| Crystal | Space group | Case | Functional | Remark | Result |
|---|---|---|---|---|---|
| BaAg5 | P6/mmm | - | HSE06 | - | heat of formation -0.16 eV atom⁻¹ |
| ordered In0.5Ga0.5As | Cm | fixed InGaSb2 cell | PBEsol | without LO-TO splitting | ω_max(Γ) 186 1/cm |